Be1 Cd2 S2 Se2 Zn1 (Pm) by DFT-PBEsol => hole mass (harmonic mean over directions) 0.352 m_e, shear modulus (Hill average) 24.47 GPa, Young's modulus (Hill average) 65.26 GPa, highest zone-centre vibration of the computed cell 547.1 cm⁻¹, energy of mixing from BeCdSSe and ZnCdSSe in the Pmc21 structure 8.484 meV/atom, Poisson's ratio (Hill average) 0.334
copper(I) chromite (Cmcm), +3% uniaxial strain along [100] by PET-OMat-S (machine-learned potential) (remark: doubtful) => energy relative to the unstrained cell 5.770 meV/atom, uniaxial stress, positive in tension 5.526 GPa
TaNb5N3 (Cm) by DFT-HSE06 => volume 13.2 Å³ per atom
Rh1 Sn1 Ti1 (P6_3/mmc) by DFT-r2SCAN => calculated band gap 0.00 eV